monoclinic Pt2 S1 Se5 Zr1 in No. 8 | r2SCAN+D3(BJ) | m<sub>e</sub>*: 0.42 m₀